Computed values

r2SCAN+rVV10 predicts that monoclinic Gd2Cl3 (gadolinium sesquichloride) [No. 12] (300 K) has a wavenumber below which vibrational modes carry 50% of the heat current of 42 cm-1 and a wavenumber below which vibrational modes carry 90% of the heat current of 90 cm-1.

r2SCAN gives rhombohedral BaC2O2N2 (barium cyanate) [No. 167] (300 K) a lattice heat conductivity of 1.4 W/(m K), a lattice thermal conductivity κ_pure of isotopically pure material of 1.4 W/(m K), a κ_lat (grain size 100 nm) of 1.2 W/(m K), a lattice thermal diffusivity αL of 0.86 mm²/s, a CV per unit volume of 1.65 MJ/(m³ K) and a heat-capacity-weighted anharmonic linewidth (% of frequency) of 3.7.

r2SCAN+rVV10 predicts that monoclinic In3AsSe3 [No. 8] has a mean force-constant self-term for In of 138 N/m, a mean force-constant self-term for As of 163 N/m and a mean force-constant self-term for Se of 108 N/m.

r2SCAN gives NiTi3S6 [P-31c] a √⟨u²⟩ per Cartesian component for Ni at 0 K of 0.048 Å, a √⟨u²⟩ per Cartesian component for Ti at 0 K of 0.046 Å and a √⟨u²⟩ per Cartesian component for S at 0 K of 0.047 Å.